Calculated properties

Task: estimate the B1WC result for monoclinic MgCdTeS (space group Pm).
Answer: volume 28.2 Å³/atom

Task: estimate the rVV10 result for rhombohedral ordered Sn1.5Ge0.5O3 (space group R3).
Answer: volume 16.5 Å³/atom

Task: estimate the MACE-MPA-0 (machine-learned potential) result for hexagonal VIrCo (space group P63/mmc) (+1.5% biaxial strain in the (0001) plane).
Answer: volume 12.8 Å³/atom

Q: What does r²SCAN give for orthorhombic Ba4Zn4SiGePb2 (space group Imm2)?
A: The volume is 30.2 Å³/atom.

Q: What does GGA-PBEsol give for trigonal BaLaAu2Sn2 (space group P-3m1)?
A: The volume is 27.6 Å³/atom.

Task: estimate the MS0 result for rhombohedral SnHfO3 (space group R3m) (started as R3c).
Answer: volume 14.2 Å³/atom

Task: estimate the vdW-DF3-opt2 result for In6N3S2O (space group C2/m).
Answer: volume 16.2 Å³/atom

Q: What does GGA-PBEsol give for monoclinic V2Au (space group C2/m) (-1.6% uniaxial strain along [001])?
A: The volume is 14.3 Å³/atom.